| compound | functional | remark | TS Zr···C distance (bond cleavage) [Å] | ν‡ (magnitude of the imaginary frequency, fixed slab) [cm-1] | net atomic Bader charges summed over the adsorbate in the transition state [e] | zero-point energy correction to the forward activation energy [eV] |
|---|---|---|---|---|---|---|
| the reaction Zr(cyclo[C(CH2)CHCHCHCH])* → Zr* + cyclo[C(CH2)CHCHCHCH]* on Al-terminated D023-ZrAl3(110) | rev-vdW-DF2 | a much lower path may exist | 3.39 | 102 | -0.70 | -0.08 |